DFT results

DD-r2SCAN predicts that the point defect Mo_{Ga} in monoclinic gallium oxide (charge-state-specific ground-state geometry) (remark: not checked against measurements) has a lowest principal value of the elastic dipole (positive if it expands the crystal) (charge +3, Fermi level at the valence band top) of 7.2 eV, a middle principal value of the elastic dipole (positive if it expands the crystal) (charge +3, Fermi level at the valence band top) of 11.0 eV and a highest principal value of the elastic dipole (positive if it expands the crystal) (charge +3, Fermi level at the valence band top) of 11.6 eV.